Formula; System; Theory; Remark; Nuclear quadrupole coupling constant C_Q of ¹⁷O [MHz]; Electric-field-gradient (EFG) asymmetry η
melt-quenched amorphous InGaZnO4 (quench rate 3 K/ps); "O atom (neighbours Zn at 2.10 Å (which has 4 O), In at 2.15 Å (6 O), In at 2.18 Å (6 O), In at 2.32 Å (6 O); 2.55 Å from the defect) at interstitial H (charge -1; as H on metal; nearest metals Zn at 1.8 Å, In at 2.0 Å, Zn at 2.1 Å, Ga at 3.1 Å and Ga at 3.4 Å)"; LAK on r2SCAN geometries; "such values missed their lab check; a learned potential made the glass; usually not the lowest form at this charge; includes a lasting rearrangement of the glass"; 1.89; 0.65